compound & space group & functional & density of states within about 0.4 eV of the Fermi level [states/eV per atom] \\
\hline
L12 Pt3Ag & Pm-3m & DFT (LDA) & 0.915 \\